compound	symmetry	method	K$_{0}$ [GPa]	experiment
tetragonal CuBe$_{3}$S$_{4}$	I-42m, No. 121	r2SCAN meta-GGA	93	-
monoclinic ZnMn$_{15}$O$_{4}$F$_{24}$	Cm, No. 8	r2SCAN+U	109	-
orthorhombic YNi$_{2}$In	Pmma, No. 51	r2SCAN meta-GGA	99	-
hexagonal AcPdSi	P6$_{3}$/mmc, No. 194	r2SCAN meta-GGA	89	-
triclinic Ba₅BiIr₄O₁₈	P1, No. 1	DFT (PBEsol)	59	-
monoclinic ScMoO$_{2}$	C2/c, No. 15	r2SCAN+U+rVV10	145	-
monoclinic Ag$_{2}$CdSiTeS$_{3}$	Cm, No. 8	r2SCAN meta-GGA	52	-
rhombohedral Ba$_{2}$PdCu	R3m, No. 160	r2SCAN meta-GGA	18	-
Suzuki-type Na$_{6}$MgCl$_{8}$	-	r2SCAN+rVV10	26	-
orthorhombic AlTi$_{2}$O$_{5}$	Cmcm, No. 63	r2SCAN+U	201	-
NiSiO3	C2/c	r2SCAN meta-GGA	124	-
CaLaNi17	R3m	r2SCAN meta-GGA	154	-
SrGa2Se4	Cccm	r2SCAN+rVV10	36	-
orthorhombic Cu$_{3}$PSe$_{2}$S$_{2}$	Pmn2$_{1}$, No. 31	r2SCAN meta-GGA	79	-
tetragonal YPd$_{4}$Si$_{2}$	P4$_{2}$/mnm, No. 136	r2SCAN meta-GGA	157	-
monoclinic NdCuS$_{2}$	P2$_{1}$/c, No. 14	r2SCAN meta-GGA	81	-
orthorhombic W$_{13}$Mo$_{3}$	Amm2, No. 38	r2SCAN meta-GGA	312	-
orthorhombic MgCrO$_{4}$	Cmcm, No. 63	r2SCAN+rVV10	75	-
perovskite CaCrO$_{3}$	-	r2SCAN meta-GGA	196	bulk modulus 189 GPa (perovskite, 298 K, high-pressure x-ray diffraction)
Nb2SnB	P63/mmc	r2SCAN meta-GGA	160	-
rhombohedral Sm$_{4}$Mg$_{3}$Al	R-3m, No. 166	r2SCAN meta-GGA	44	-
monoclinic Ca$_{4}$Hf$_{4}$O$_{11}$	Pm, No. 6	r2SCAN meta-GGA	148	-
orthorhombic La(CN$_{2}$)F	Cmcm, No. 63	r2SCAN+rVV10	111	-
B2 LiPd	-	r2SCAN meta-GGA	82	-